| compound | system | method | remark | standard Gibbs energy change (ΔG°, 25 °C) [kJ/mol] |
|---|---|---|---|---|
| octahedral-to-trigonal-bipyramidal conversion of singlet [SnCl(OH)4(H2O)]⁻ into singlet [SnCl(OH)4]⁻ in water | water gained or lost referenced to the liquid | ωB97M-V/SMD//B3LYP-D4 with 12 explicit outer waters and a learned potential's vibrations | not checked against measurements; unsure by about 10 kJ/mol | 38.0 |
| the aqueous conversion of [In(C10H12N2O8)(H2O)2]⁻ (dodecahedral, singlet, ligand bound by 2 amine N and 4 carboxyl O) to [In(C10H12N2O8)]⁻ (octahedral, singlet, ligand bound by 2 amine N and 4 carboxyl O) | balanced by liquid water; ligand, in any protonation state: ethylenediaminetetraacetate | PBE0-D3(BJ)/SMD//B3LYP-D4 with no outer waters | not checked against measurements | -16.3 |
| aqueous conversion of [Ga(C4H2O4)(H2O)4]⁺ (octahedral, singlet, ligand bound by 2 carboxyl O) to [Ga(C4H2O4)(H2O)5]⁺ (octahedral, singlet, ligand bound by 1 carboxyl O) | balanced by liquid water; ligand, in any protonation state: maleate | r2SCAN-D4/SMD//B3LYP-D4 with no outer waters | not checked against measurements | -3.0 |
| aqueous conversion of [Ni(C2H7NO)2(H2O)2]²⁺ (octahedral, triplet, ligand bound by 2 alcohol OH and 2 amine N, protonated at coordinated alcohol O ×2) to [Ni(C2H7NO)2(H2O)3]²⁺ (octahedral, triplet, ligand bound by 2 alcohol OH and 1 amine N, protonated at coordinated alcohol O ×2) | balanced by liquid water; ligand, in any protonation state: ethanolamine | r2SCAN-D4/SMD//B3LYP-D4 with no outer waters | not checked against measurements | 28.3 |
| aqueous conversion of [Zn(HO2)(H2O)5]⁺ (octahedral, singlet, ligand bound by 1 O, protonated at O) to [Zn(HO2)(H2O)4]⁺ (trigonal bipyramidal, singlet, ligand bound by 1 O, protonated at O) | balanced by liquid water; ligand, in any protonation state: peroxide | LC-ωPBE-D3(BJ)/SMD//B3LYP-D4 with no outer waters | not checked against measurements | -5.4 |
| aqueous conversion of [Ce(HO2)(OH)(H2O)5]⁺ (distorted dodecahedral, doublet, ligand bound by 1 O and 1 OH, protonated at coordinated O) to [Ce(HO2)(OH)(H2O)3]⁺ (trigonal prismatic, doublet, ligand bound by 1 O and 1 OH, protonated at coordinated O) | balanced by liquid water; ligand, in any protonation state: peroxide | r2SCAN-D4/SMD//B3LYP-D4 with no outer waters | not checked against measurements; Ce's f orbital was held fixed, which can move it by several kJ/mol | 4.8 |
| aqueous conversion of [Cu(C4H13N3)(H2O)]⁺ (roughly tetrahedral, singlet, ligand bound by 3 amine N) to [Cu(C4H13N3)]⁺ (T-shaped, singlet, ligand bound by 3 amine N) | balanced by liquid water; ligand, in any protonation state: diethylenetriamine | r2SCAN-D4/SMD//B3LYP-D4 with no outer waters | not checked against measurements | -8.4 |
| the aqueous conversion of [Fe(C3H4N2)(OH)(H2O)4]⁺ (octahedral, quintet, ligand bound by 1 ring N, protonated at ring N) to [Fe(C3H4N2)(OH)(H2O)2]⁺ (tetrahedral, quintet, ligand bound by 1 ring N, protonated at ring N) | balanced by liquid water; ligand, in any protonation state: imidazole | ωB97M-V/SMD//B3LYP-D4 with no outer waters | not checked against measurements | 0.9 |